{"formula": "Ti2CN", "sg": "P4/mmm, tetragonal", "case": "+3% biaxial strain in the (001) plane", "xc": "DFT-PBEsol", "lattice parameter a [Å]": 3.093, "unit cell dimension c [Å]": 4.201, "ρ [g/cm3]": 5.032, "avg. NN distance rNN [Å]": 2.100, "minimum first-shell distance around N [Å]": 2.100, "longest N bond length in the first coordination shell [Å]": 2.187}